First-principles data

| formula | symmetry | system | functional | remark | result |
|---|---|---|---|---|---|
| Ge₂NiSi₂Ti₃ | Pmm2, no. 25 | - | r²SCAN-L | doubtful: it includes the strain energy of another functional's geometry | formation energy -0.32 eV per atom |
| RuSe₃Yb | Pnma, no. 62 | - | hybrid DFT (HSE06) | doubtful: the cells may be in different spin or electronic states, so their differences needn't come from the stated change | density of states within about 0.4 eV of the Fermi level 0.788 states/eV per atom |
| As₂Ni₈P | C2/m, no. 12 | +0.8% biaxial strain in the (001) plane | HISS | - | calculated band gap 0.00 eV |
| AgAu₃Ge | C2/c, no. 15 | on the lattice of AgAu3Sn | DFT-PBEsol | - | mean distance to the nearest neighbour 2.879 Å; mean distance from the Ge site to its 12 nearest neighbours 2.946 Å |
| Li₃NaO₄Pt | P1, no. 1 | Cm order with 38% unlike pairs | r²SCAN+rVV10 | - | energy relative to the Cm order with 58% unlike pairs 63.03 meV/atom |
| Na2SrBe2F8 | R-3m | +3.6% shear strain between [11-20] and [1-100] | DFT-PBEsol | - | electron effective mass 0.55 electron masses |
| Rb3SbF6 | R3 | - | hybrid DFT (HSE06) | - | volume 21.4 Å³ per atom |
| Pb2Zn2SeTe3 | P-4m2 | - | DFT (r2SCAN) | doubtful: the gap is so narrow that the bands may be inverted | electron effective mass 0.88 electron masses |